First-principles data

Calculations on the reaction Zr(DME)* + 4 F* → ZrF4(DME)(g) (DME = 1,2-dimethoxyethane) at the added Zr atom (originally bonded to 6 F) on β-ZrF4(100) with one additional formula unit of ZrF4 (1.54 nm² surface cell) with RPBE//r2SCAN+rVV10 (remark: not checked against measurements) yield an E_des(etch product) of -0.31 eV.
With HSE06-D3(BJ)//r2SCAN+rVV10, we obtain for the reaction Cd(CO)2* + 2 F* → Cd vacancy + CdF2(CO)2(g) at a top Cd atom (originally bonded to 7 F) on CdF2(111) facet (1.50 nm² surface cell) (remark: not checked against measurements; a state may be metastable) an E_des(etch product) of 2.32 eV.
With rev-vdW-DF2//r2SCAN+rVV10, we obtain for the reaction Sc(HCOO)* + 2 F* → Sc vacancy + ScF2(HCOO)(g) at a top Sc atom (originally bonded to 6 F) on sixfold-coordinated site on ScF3(100) (1.62 nm² surface cell) (remark: not checked against measurements; includes a rearrangement of the surface; the vacancy's form may be peculiar to r2SCAN+rVV10) an E_des(etch product) of 4.65 eV.
With RPBE//r2SCAN+rVV10, we obtain for the reaction Pb(C2H5)2* → Pb vacancy + Pb(C2H5)2(g) at a top Pb atom (originally bonded to 7 F) on β-PbF2 (111) surface (1.35 nm² surface cell) (remark: not checked against measurements; a state may be metastable; includes a rearrangement of the surface; may include a rearrangement of the surface; the vacancy's form may be peculiar to r2SCAN+rVV10) an E_des(etch product) of 0.18 eV.
Calculations on the reaction Zr(NMe2)* + 3 F* → Zr vacancy + ZrF3(NMe2)(g) at a top Zr atom (originally bonded to 6 F; already out on the surface, 6.4 Å from its lattice site) on fluorinated monoclinic ZrO2(-111), with 18.0 F per nm² (in a rebuilt form of the surface, 1.33 nm² cell) with RPBE//r2SCAN+rVV10 (remark: not checked against measurements; includes a rearrangement of the surface; the surface has many rebuilt forms, and lower ones may exist; the surface is metastable, as it has a lower form) yield an E_des(etch product) of 0.38 eV.
Calculations on the reaction BaCl* + F* → Ba vacancy + BaFCl(g) at a top Ba atom (originally bonded to 7 F) on BaF2(111) facet (1.48 nm² surface cell) with ωB97M-V//r2SCAN+rVV10 (remark: not checked against measurements) yield an E_des(etch product) of 6.19 eV.
Calculations on the reaction La(OH)3* → La vacancy + La(OH)3(g) at a top La atom (originally bonded to 8 Cl) on LaCl3(10-10) (1.96 nm² cell) with rev-vdW-DF2//r2SCAN+rVV10 (remark: not checked against measurements) yield an E_des(etch product) of 5.14 eV.
With ωB97M-V//r2SCAN+rVV10, we obtain for the reaction Al(tfac)2* + F* → Al vacancy + AlF(tfac)2(g) (tfac = trifluoroacetylacetonate) at a top Al atom (originally bonded to 5 F) on (01-12) surface of α-AlF3 at its pentacoordinate site (1.92 nm² surface cell) (remark: not checked against measurements; a state may be metastable) an E_des(etch product) of 5.20 eV.
Calculations on the reaction In(OCH3)2* + F* → In vacancy + InF(OCH3)2(g) at a top In atom (originally bonded to 3 O and 3 F) on fluorinated bixbyite In2O3(111), with 3.4 F per nm² (1.78 nm² cell) with ωB97M-V//r2SCAN+rVV10 (remark: not checked against measurements) yield an E_des(etch product) of 7.19 eV.
Calculations on the reaction Sn(Me2amd)2* + 2 F* → Sn vacancy + SnF2(Me2amd)2(g) (Me2amd = N,N'-dimethylacetamidinate) at a top Sn atom (originally bonded to 5 O and 1 F) on fluorine-terminated rutile SnO2(110) at 9.3 F nm⁻² (1.29 nm² surface cell) with r2SCAN+rVV10 (remark: not checked against measurements; a state may be metastable; sensitive to the slab's thickness) yield an E_des(etch product) of 4.79 eV.
Calculations on the reaction Ga(acnac)* + 2 F* → Ga vacancy + GaF2(acnac)(g) (acnac = 4-iminopent-2-en-2-olate) at a top Ga atom (originally bonded to 5 F) on fivefold site of GaF3(01-12) (2.01 nm² surface cell) with r2SCAN+rVV10 (remark: not checked against measurements) yield an E_des(etch product) of 4.93 eV.
Calculations on the reaction Ca(HCOO)2* → Ca vacancy + Ca(HCOO)2(g) at a top Ca atom (originally bonded to 7 F) on CaF2(111) facet (1.52 nm² surface cell) with HSE06-D3(BJ)//r2SCAN+rVV10 (remark: not checked against measurements) yield an E_des(etch product) of 5.44 eV.
With RPBE//r2SCAN+rVV10, we obtain for the reaction ZnCl2* → Zn vacancy + ZnCl2(g) at a top Zn atom (originally bonded to 5 F) on ZnF2(101) facet (1.32 nm² surface cell) (remark: not checked against measurements; a state may be metastable) an E_des(etch product) of 1.20 eV.
With r2SCAN+rVV10, we obtain for the reaction SnI3* + F* → Sn vacancy + SnFI3(g) at a top Sn atom (originally bonded to 6 F) on SnF4(001) facet (1.65 nm² surface cell) (remark: not checked against measurements; a state may be metastable) an E_des(etch product) of 2.32 eV.
Calculations on the reaction Y(NMe2)3* → Y vacancy + Y(NMe2)3(g) at a top Y atom (originally bonded to 3 O and 3 F) on surface-fluorinated bixbyite Y2O3(111) (F coverage: 3.1 atoms/nm²) (1.94 nm² surface cell) with r2SCAN+rVV10 (remark: not checked against measurements; a state may be metastable) yield an E_des(etch product) of 6.63 eV.
With RPBE//r2SCAN+rVV10, we obtain for the reaction ZnI* + Cl* → Zn vacancy + ZnClI(g) at a top Zn atom (originally bonded to 4 Cl) on δ-ZnCl2(100) (1.82 nm² cell) (remark: not checked against measurements) an E_des(etch product) of 1.08 eV.